DFT results

- hydrogen interstitial (H_i) in low-density amorphous InGaZnO4, density 5.24 g/cc, model 2 (168 atoms/cell): DD-PBE0 (remark: a learned potential made the glass; the activation energy is too high, to judge by measurements) long-range diffusion barrier relative to the most stable site, q = +1 1.14 eV
- H interstitial in amorphous In-Ga-Zn-O (In:Ga:Zn = 2:3:1), model 3 (174 atoms/cell): HSE06 (relaxed in HSE06) (remark: a learned potential made the glass; the activation energy is too high, to judge by measurements) long-range diffusion barrier relative to the most stable site, q = +1 1.28 eV
- hydrogen interstitial defect in a-In-Ga-O, In/Ga = 3/1, model 6 (180 atoms/cell): hybrid DFT (HSE06) (remark: a learned potential made the glass; the activation energy is too high, to judge by measurements) long-range diffusion barrier relative to the most stable site, q = +1 1.06 eV